Calculated properties

[ωB97M-V with measured sublimation enthalpies] reaction Rh(CH2CHCH2)(CO)2(g) + 5/2 chd(g) → Rh(s) + 5/2 C6H6(g) + CH3CHCH2(g) + 2 CO(g) + 2 H2(g), chd: 1,3-cyclohexadiene (remark: this method missed its lab check): reaction enthalpy at 298 K = -1.07 eV
[ωB97M(2) with measured sublimation enthalpies and rev-vdW-DF2's formation energy of the solid] the reaction Ni(Me-amd)2(g) + 2 SiH4(g) → NiSi2(s) + 2 CH3NC(CH3)NCH2(g) + 5 H2(g), Me-amd: N,N'-dimethylacetamidinate (remark: the same calculation in ωB97M-V missed its lab check): reaction enthalpy at 298 K = 0.88 eV